Task: estimate the LAK result for Mg2LaAu2Ga2 [#166].
Answer: calculated energy gap 0.00 eV